Calculated properties

When a surface Si atom (bonded to H and 2 Si, and to C of the adsorbate; 0.1 Å above the adsorbate-free surface's top heavy atom) beside reacted ZnMe2 (split into CH3Zn (on Si) and CH3 (on Si)) on Si(100)-(2×1), with one H on each dimer atom (coverage 0.85 per nm²) is calculated with r²SCAN+rVV10 (remark: other products may be lower), the bond length Si-H is 1.50 Å, the shortest bond length Si-Si is 2.35 Å, the longest bond length Si-Si is 2.36 Å and the bond length Si-C (to the adsorbate) is 1.89 Å.